{"formula": "hexagonal BaPtAs", "sg": "P6̄m2, #187", "xc": "r2SCAN+rVV10", "net magnetization [Bohr magnetons per atom]": 0.00}